Calculated properties

[WC] AgAlSSe in I2_12_12_1 (remark: doubtful: it includes the strain energy of another functional's geometry): energy of mixing from AgAlS2 and AgAlSe2 in the I-42d structure = 4.524 meV/atom